DFT results

Compound  Symmetry  Case  Theory  Remark  Result
LaNiO₃  Imma  -  PET-MAD-S 1.6 (machine-learned potential)  -  lowest optical phonon at the zone centre (negative if imaginary) 61.75 cm⁻¹
CsCu₂RhCl₆  R3̄  P = 6 GPa  SevenNet-0 (machine-learned potential)  without LO-TO splitting  top optical phonon 295 cm⁻¹
Cu₂SbTe  Amm2  -  r2SCAN  -  density of states within about 0.2 eV of the Fermi level 0.380 states/eV per atom; mean Fermi velocity 7.886 10⁵ m/s; Drude plasma energy (mean over directions) 6.137 eV; resistivity times mean free path, ρλ (mean over directions) 12.43 10⁻¹⁶ Ω m²
B₂Al₂NAs₃  C2  -  MS1  -  hole mass (harmonic mean over directions) 0.264 m_e
SrMgAg₂Zn₂  P3̄m1  -  r2SCAN+SOC  -  energy of formation -0.2 eV per atom
YZrAg₂  Amm2  -  r2SCAN  -  volume 22 Å³ per atom
NaMgCuF₆  P312  -  vdW-DF-C09  doubtful  mean electron mass 5.09 electron masses
AgCuCdGeSe₄  I4̄  -  PET-OMAD-S+D3(BJ) (machine-learned potential)  -  elastic constant C44 24.82 GPa; Poisson's ratio (Hill average) 0.380; longitudinal speed of sound in a polycrystal 3.827 km/s; transverse speed of sound in a polycrystal 1.683 km/s; elastic Debye temperature 198.2 K
Hf₃Se₂  I4/mmm  -  LDA  -  bulk modulus 81 GPa
ZrWO₄  Pc  -  LDA  doubtful: it includes the strain energy of another functional's geometry  energy of formation -2.9 eV per atom
SnHfO₃  R3m  -  BLYP  -  energy of formation -2.7 eV per atom
SrAgCuZn  R3m  -  PBEsol  -  resistivity times mean free path, ρλ (in the basal plane) 9.430 10⁻¹⁶ Ω m²; Poisson's ratio (Hill average) 0.306; longitudinal speed of sound in a polycrystal 3.603 km/s; transverse speed of sound in a polycrystal 1.904 km/s; elastic Debye temperature 226.9 K
XeCl2  I4/mmm  -  SevenNet-0+D3(BJ) (machine-learned potential)  doubtful: it relaxed to a cell whose proportions differ from the given one's by over 8%  lowest optical phonon at the zone centre (negative if imaginary) 66.84 cm⁻¹
MgCd₄S₂Se₃  R3m  -  PET-OMat-S (machine-learned potential)  -  shear modulus (Hill average) 16.22 GPa; Young's modulus (Hill average) 43.70 GPa; elastic constant C11 73.83 GPa; elastic constant C12 36.67 GPa; elastic constant C13 32.26 GPa; elastic constant C33 79.34 GPa
B8 MgTe  -  under +3% shear between [11̄00] and [112̄0]  MACE-MPA-0 (machine-learned potential)  -  energy relative to the unstrained cell 1.621 meV/atom; shear stress 0.651 GPa
Cs₂Pb₂BrCl₅  Cm  -  HSE06  -  computed band gap 4.1 eV